At the r²SCAN molecular dynamics level, the recoil ejection of H from the surface of clean Ru(0001) + 1.3 H/nm² (PKA: outermost H with 3 H–Ru bonds to the surface, E<sub>PKA</sub> = 3.067 eV, direction: outward normal, cell: 0.76 nm², temperature: 0 K, one trajectory) shows a sphere-integrated magnetic moment on the H after 2.29 fs of 0.00 μB, a sphere-integrated magnetic moment on the H after 5 fs of 0.00 μB, a sphere-integrated magnetic moment on the H after 8.83 fs of 0.25 μB, a sphere-integrated magnetic moment on the H after 13.66 fs of 0.33 μB and a sphere-integrated magnetic moment on the H after 22.12 fs of 0.37 μB.